Simulation summary

crystal & space group & system & theory & remark & electron affinity [eV] \\
\hline
cubic Cu$_{4}$OS(1 1 0) & P$\bar{4}$3m, #215 & 6.4-Å-thick slab & DFT-LDA & - & 4.92 \\
monoclinic As$_{2}$Se$_{3}$ & P2$_{1}$/c, #14 & 2D form, number of layers: 1 & HSEsol & - & 3.61 \\
rhombohedral CdGeO$_{3}$(11$\bar{2}$0) & R$\bar{3}$c, #167 & 5.3-Å-thick slab & DFT-LDA & - & 5.22 \\
monoclinic GeP & C2/m, #12 & 2D form, N = 2 layers & HSE06@PBE & - & 3.90 \\
cubic BaF$_{2}$(1 1 1) & Fm$\bar{3}$m, #225 & 3.6-Å-thick slab & GGA-PBE & - & 1.48 \\
CaAl2Si2 & P-3m1 & (11-20) surface, 4.1 Å film & DFT-LDA & - & 3.60 \\
ScSbSeTe$_{2}$ & - & 2D form & HSE & - & 4.43 \\
SnGe2STe2 & Cm & (010) surface, 8.4 Å film & r²SCAN & - & 3.89 \\
Sn$_{2}$Ge$_{2}$H & - & 2D form, Br-terminated in place of the outermost H & HSE & - & 5.46 \\
hexagonal InTe & P$\bar{6}$m2, #187 & 2D form, number of layers: 1 & PBE+D3 & - & 3.79 \\
tetragonal LaSiGeTaO$_{8}$(1 0 0) & I$\bar{4}$m2, #119 & 6.9-Å-thick slab & GGA-PBEsol & - & 4.12 \\
orthorhombic Zn$_{2}$Mg$_{3}$O$_{5}$(0 1 0) & Immm, #71 & 8.6-Å-thick slab & GGA-PBE & - & 2.81 \\
InAlPAs & R3m & (11-20) surface, 4.1 Å film & PBEsol+D3 & - & 3.53 \\
rhombohedral Al$_{4}$C$_{3}$(10$\bar{1}$1) & - & 5.8-Å-thick slab & GGA-PBE & - & 2.58 \\
orthorhombic In$_{3}$PAs$_{2}$(1 1 0) & C222$_{1}$, #20 & 11.4-Å-thick slab & GGA-PBEsol & - & 4.00 \\
hexagonal SnSSe & P6$_{3}$mc, #186 & 2D form, number of layers: 1 & PBE+D3(BJ) & doubtful & 5.36 \\
trigonal Zn$_{2}$Cd$_{2}$S$_{3}$Te(11$\bar{2}$0) & P3m1, #156 & 10.1-Å-thick slab & GGA-PBEsol & - & 3.99 \\
Mg2ZnSTe2 & P3m1 & (11-20) surface, 8.7 Å film & GGA-PBE & - & 3.76 \\
B1 LiCl(0 0 1) & - & 10.3-Å-thick slab & GGA-PBEsol & - & 1.15 \\
orthorhombic ZnMgSr$_{4}$N$_{4}$(1 0 0) & Cmmm, #65 & 10.8-Å-thick slab & DFT-LDA & - & 2.53 \\
cubic ScNaCs$_{2}$F$_{6}$(1 1 0) & Fm$\bar{3}$m, #225 & 12.1-Å-thick slab & DFT-LDA & - & 1.95 \\
monoclinic AlSc$_{2}$N$_{3}$(1 0 0) & C2/m, #12 & 9.2-Å-thick slab & DFT-LDA & - & 3.72 \\
rhombohedral GeBi$_{2}$Te$_{4}$ & R$\bar{3}$m, #166 & 2D form, N = 2 layers & rVV10 & - & 4.46 \\
HfZrS4 & C2/m & sheet, 2 layers & DFT-LDA & - & 5.68 \\